Calculated properties

Formula & System & Theory & Remark & Result \\
\hline
Rh(111) clean surface & reaction NH2* → NH* + H* (ligand's decomposition on a metal; following NH3 → NH2* + H), in-plane supercell area 0.99 nm² & r2SCAN+rVV10 & not checked against measurements; r2SCAN+rVV10's magnetism here may be an artefact & reaction energy -0.22 eV \\
otherwise clean AlAs(110) & reaction Cl* + H* → HCl(g) (recombinative desorption) at two bonded surface atoms (Al-Cl and As-H), 1.36 nm² cell & HSE06-D3(BJ)//r2SCAN+rVV10 & not checked against measurements & reaction energy (to the separated products) 1.83 eV; reaction energy (to the adsorbed products, before desorption) 1.36 eV; desorption energy of the gaseous product 0.47 eV \\
GaN(0001), with three F for every four top Ga atoms & ligand transfer F* + Hacac → acac* + HF, which hands acac to a top Ga atom (originally bonded to 3 N and 3 F), 1.40 nm² cell & r2SCAN+rVV10 & not checked against measurements; other bonds change too; the polar slab has an unscreened field & reaction energy (from the separated reactants to the separated products) -1.61 eV; reaction energy (from the separated reactants to the adsorbed products, before desorption) -3.00 eV; desorption energy of the gaseous product 1.39 eV \\
reaction cyclo[CH2CH2CHCHCH]* → CpH* + H* on Al/Cu-terminated η2-CuAl(001) (axes b < c < a) & - & optB88-vdW//rev-vdW-DF2 & not checked against measurements & reaction energy (each species adsorbed separately) 0.15 eV \\